First-principles data

Ti2V2C3 (space group C2/m) was studied in DFT-r2SCAN, where its average Bader charge of Ti equals 1.62 e, its average Bader charge of V equals 1.21 e and its average Bader charge of C equals -1.89 e.
Within r2SCAN+U, Mg30MnNbO32 (space group P4/mmm) is found to have an average Bader charge of Mg of 1.74 e, an average Bader charge of Mn of 1.46 e, an average Bader charge of Nb of 1.38 e and an average Bader charge of O of -1.72 e.
HgIn2NpI6 (space group R3) was studied in r2SCAN+U, where its average Bader charge of Hg equals -0.01 e, its average Bader charge of In equals 0.68 e, its average Bader charge of Np equals 1.92 e and its average Bader charge of I equals -0.55 e.
Within DFT-r2SCAN, AcAlSeO6 (space group P312) is found to have an average Bader charge of Al of 2.59 e, an average Bader charge of Ac of 2.43 e, an average Bader charge of Se of 2.92 e and an average Bader charge of O of -1.32 e.
La3Au3Zn (space group C2/m) was studied in DFT-r2SCAN, where its average Bader charge of La equals 1.48 e, its average Bader charge of Au equals -1.43 e and its average Bader charge of Zn equals -0.14 e.
Rb3MgCl5 (space group I4/mcm) was studied in r2SCAN+rVV10, where its average Bader charge of Rb equals 0.87 e, its average Bader charge of Mg equals 1.71 e and its average Bader charge of Cl equals -0.86 e.
Within DFT-r2SCAN, Ba2LuCmO6 (space group Fm-3m) is found to have an average Bader charge of Ba of 1.59 e, an average Bader charge of Lu of 2.18 e, an average QTAIM charge on Cm of 2.31 e and an average Bader charge of O of -1.28 e.
Within DFT-r2SCAN, B4PoO8 (space group C2/c) is found to have an average Bader charge of B of 2.44 e, an average Bader charge of Po of 2.54 e and an average Bader charge of O of -1.54 e.